DFT results

HSE06 hybrid DFT predicts that the Li2BrI (010) surface (#8) (10.8 Å thick film) has an ionization energy of 7.3 eV.